First-principles data

Within DD-RSH-CAM, ZnAlPS (Cm) is found to have a calculated VBM–CBM gap of 3.19 eV. Within HSE06+D3, Sr2SeBr2 (R-3m) is found to have a calculated VBM–CBM gap of 4.44 eV.